Simulation summary

binary-encounter-Bethe (BEB) theory on Hartree-Fock orbitals with an ωB97M-V threshold predicts that gaseous GeH2MeCl (name: chloro(methyl)germane) (remark: not checked against measurements) has an electron-impact ionization rate constant (Maxwellian EEDF, Te = 2 eV) of 1.7e-16 m³/s, an electron-impact ionization rate constant (Maxwellian EEDF, Te = 3 eV) of 1.7e-15 m³/s, an electron-impact ionization rate constant (Maxwellian EEDF, Te = 5 eV) of 1.3e-14 m³/s and an electron-impact ionization rate constant (Maxwellian EEDF, Te = 10 eV) of 7e-14 m³/s.

binary-encounter-Bethe (BEB) theory on Hartree-Fock orbitals with an ωB97M-V threshold gives gaseous SbOBr (name: bromooxoantimony) (remark: not checked against measurements) an electron-impact ionization rate constant (Maxwellian EEDF, Te = 2 eV) of 2.5e-16 m³/s, an electron-impact ionization rate constant (Maxwellian EEDF, Te = 3 eV) of 2.1e-15 m³/s, an electron-impact ionization rate constant (Maxwellian EEDF, Te = 5 eV) of 1.4e-14 m³/s and an electron-impact ionization rate constant (Maxwellian EEDF, Te = 10 eV) of 6.9e-14 m³/s.

binary-encounter-Bethe (BEB) theory on Hartree-Fock orbitals with an ωB97M-V threshold gives gaseous Mg(EtCp) (name: (ethylcyclopentadienyl)magnesium) (remark: not checked against measurements) an electron-impact ionization rate constant (Maxwellian EEDF, Te = 2 eV) of 2.1e-15 m³/s, an electron-impact ionization rate constant (Maxwellian EEDF, Te = 3 eV) of 9.8e-15 m³/s, an electron-impact ionization rate constant (Maxwellian EEDF, Te = 5 eV) of 4.2e-14 m³/s and an electron-impact ionization rate constant (Maxwellian EEDF, Te = 10 eV) of 1.6e-13 m³/s.

binary-encounter-Bethe (BEB) theory on Hartree-Fock orbitals with an ωB97M-V threshold gives gaseous WOBr3 (name: tribromooxotungsten) (remark: not checked against measurements; Hartree-Fock's electronic state may differ from DFT's) an electron-impact ionization rate constant (Maxwellian EEDF, Te = 2 eV) of 3.8e-16 m³/s, an electron-impact ionization rate constant (Maxwellian EEDF, Te = 3 eV) of 3.2e-15 m³/s, an electron-impact ionization rate constant (Maxwellian EEDF, Te = 5 eV) of 2.2e-14 m³/s and an electron-impact ionization rate constant (Maxwellian EEDF, Te = 10 eV) of 1.1e-13 m³/s.

binary-encounter-Bethe (BEB) theory on Hartree-Fock orbitals with an ωB97M-V threshold gives gaseous SnOF (name: fluorooxotin) (remark: not checked against measurements) an electron-impact ionization rate constant (Maxwellian EEDF, Te = 2 eV) of 9e-17 m³/s, an electron-impact ionization rate constant (Maxwellian EEDF, Te = 3 eV) of 8.3e-16 m³/s, an electron-impact ionization rate constant (Maxwellian EEDF, Te = 5 eV) of 6e-15 m³/s and an electron-impact ionization rate constant (Maxwellian EEDF, Te = 10 eV) of 3.4e-14 m³/s.

binary-encounter-Bethe (BEB) theory on Hartree-Fock orbitals with an ωB97M-V threshold predicts that gaseous SbMe3 (name: trimethylantimony) (remark: not checked against measurements) has an electron-impact ionization rate constant (Maxwellian EEDF, Te = 2 eV) of 6.5e-16 m³/s, an electron-impact ionization rate constant (Maxwellian EEDF, Te = 3 eV) of 4.2e-15 m³/s, an electron-impact ionization rate constant (Maxwellian EEDF, Te = 5 eV) of 2.3e-14 m³/s and an electron-impact ionization rate constant (Maxwellian EEDF, Te = 10 eV) of 1.1e-13 m³/s.

binary-encounter-Bethe (BEB) theory on Hartree-Fock orbitals with an ωB97M-V threshold predicts that gaseous YCl (name: yttrium monochloride) (remark: not checked against measurements; Hartree-Fock's electronic state may differ from DFT's) has an electron-impact ionization rate constant (Maxwellian EEDF, Te = 2 eV) of 2.3e-15 m³/s, an electron-impact ionization rate constant (Maxwellian EEDF, Te = 3 eV) of 9.3e-15 m³/s, an electron-impact ionization rate constant (Maxwellian EEDF, Te = 5 eV) of 3.3e-14 m³/s and an electron-impact ionization rate constant (Maxwellian EEDF, Te = 10 eV) of 1.1e-13 m³/s.

binary-encounter-Bethe (BEB) theory on Hartree-Fock orbitals with an ωB97M-V threshold gives gaseous MeOCH2CH2OMe (name: 1,2-dimethoxyethane) (remark: not checked against measurements) an electron-impact ionization rate constant (Maxwellian EEDF, Te = 2 eV) of 2.4e-16 m³/s, an electron-impact ionization rate constant (Maxwellian EEDF, Te = 3 eV) of 2e-15 m³/s, an electron-impact ionization rate constant (Maxwellian EEDF, Te = 5 eV) of 1.4e-14 m³/s and an electron-impact ionization rate constant (Maxwellian EEDF, Te = 10 eV) of 8.2e-14 m³/s.

binary-encounter-Bethe (BEB) theory on Hartree-Fock orbitals with an ωB97M-V threshold predicts that gaseous HfCl2(OH) (name: dichloro(hydroxo)hafnium) (remark: not checked against measurements; Hartree-Fock's electronic state may differ from DFT's) has an electron-impact ionization rate constant (Maxwellian EEDF, Te = 2 eV) of 4.6e-16 m³/s, an electron-impact ionization rate constant (Maxwellian EEDF, Te = 3 eV) of 3e-15 m³/s, an electron-impact ionization rate constant (Maxwellian EEDF, Te = 5 eV) of 1.8e-14 m³/s and an electron-impact ionization rate constant (Maxwellian EEDF, Te = 10 eV) of 8.7e-14 m³/s.

binary-encounter-Bethe (BEB) theory on Hartree-Fock orbitals with an ωB97M-V threshold gives gaseous Ti(C5Me5)(OMe)3 (name: trimethoxo(pentamethylcyclopentadienyl)titanium) (remark: not checked against measurements; Hartree-Fock's electronic state may differ from DFT's) an electron-impact ionization rate constant (Maxwellian EEDF, Te = 2 eV) of 1.2e-15 m³/s, an electron-impact ionization rate constant (Maxwellian EEDF, Te = 3 eV) of 8.1e-15 m³/s, an electron-impact ionization rate constant (Maxwellian EEDF, Te = 5 eV) of 4.8e-14 m³/s and an electron-impact ionization rate constant (Maxwellian EEDF, Te = 10 eV) of 2.5e-13 m³/s.

binary-encounter-Bethe (BEB) theory on Hartree-Fock orbitals with an ωB97M-V threshold predicts that gaseous TaF4(OSiMe3) (name: tetrafluoro(trimethylsiloxo)tantalum) (remark: not checked against measurements; Hartree-Fock's electronic state may differ from DFT's) has an electron-impact ionization rate constant (Maxwellian EEDF, Te = 2 eV) of 1.5e-16 m³/s, an electron-impact ionization rate constant (Maxwellian EEDF, Te = 3 eV) of 1.6e-15 m³/s, an electron-impact ionization rate constant (Maxwellian EEDF, Te = 5 eV) of 1.4e-14 m³/s and an electron-impact ionization rate constant (Maxwellian EEDF, Te = 10 eV) of 9.5e-14 m³/s.

binary-encounter-Bethe (BEB) theory on Hartree-Fock orbitals with an ωB97M-V threshold predicts that gaseous FeCp(SiH3)(CO)2 (name: dicarbonyl(cyclopentadienyl)(silyl)iron) (remark: not checked against measurements; Hartree-Fock's electronic state may differ from DFT's) has an electron-impact ionization rate constant (Maxwellian EEDF, Te = 2 eV) of 6.6e-16 m³/s, an electron-impact ionization rate constant (Maxwellian EEDF, Te = 3 eV) of 4.4e-15 m³/s, an electron-impact ionization rate constant (Maxwellian EEDF, Te = 5 eV) of 2.6e-14 m³/s and an electron-impact ionization rate constant (Maxwellian EEDF, Te = 10 eV) of 1.3e-13 m³/s.

binary-encounter-Bethe (BEB) theory on Hartree-Fock orbitals with an ωB97M-V threshold gives gaseous Si2H4 (name: disilene) (remark: not checked against measurements) an electron-impact ionization rate constant (Maxwellian EEDF, Te = 2 eV) of 8.7e-16 m³/s, an electron-impact ionization rate constant (Maxwellian EEDF, Te = 3 eV) of 4.7e-15 m³/s, an electron-impact ionization rate constant (Maxwellian EEDF, Te = 5 eV) of 2.2e-14 m³/s and an electron-impact ionization rate constant (Maxwellian EEDF, Te = 10 eV) of 8.5e-14 m³/s.

binary-encounter-Bethe (BEB) theory on Hartree-Fock orbitals with an ωB97M-V threshold predicts that gaseous HfCl2I (name: dichloroiodohafnium) (remark: not checked against measurements; Hartree-Fock's electronic state may differ from DFT's) has an electron-impact ionization rate constant (Maxwellian EEDF, Te = 2 eV) of 5.9e-16 m³/s, an electron-impact ionization rate constant (Maxwellian EEDF, Te = 3 eV) of 4.3e-15 m³/s, an electron-impact ionization rate constant (Maxwellian EEDF, Te = 5 eV) of 2.6e-14 m³/s and an electron-impact ionization rate constant (Maxwellian EEDF, Te = 10 eV) of 1.2e-13 m³/s.

binary-encounter-Bethe (BEB) theory on Hartree-Fock orbitals with an ωB97M-V threshold predicts that gaseous SiPh(OMe)3 (name: trimethoxy(phenyl)silane) (remark: not checked against measurements) has an electron-impact ionization rate constant (Maxwellian EEDF, Te = 2 eV) of 6e-16 m³/s, an electron-impact ionization rate constant (Maxwellian EEDF, Te = 3 eV) of 4.7e-15 m³/s, an electron-impact ionization rate constant (Maxwellian EEDF, Te = 5 eV) of 3.1e-14 m³/s and an electron-impact ionization rate constant (Maxwellian EEDF, Te = 10 eV) of 1.7e-13 m³/s.

binary-encounter-Bethe (BEB) theory on Hartree-Fock orbitals with an ωB97M-V threshold gives gaseous TeH(OMe) (name: hydrido(methoxo)tellurium) (remark: not checked against measurements) an electron-impact ionization rate constant (Maxwellian EEDF, Te = 2 eV) of 5e-16 m³/s, an electron-impact ionization rate constant (Maxwellian EEDF, Te = 3 eV) of 3.1e-15 m³/s, an electron-impact ionization rate constant (Maxwellian EEDF, Te = 5 eV) of 1.7e-14 m³/s and an electron-impact ionization rate constant (Maxwellian EEDF, Te = 10 eV) of 7.4e-14 m³/s.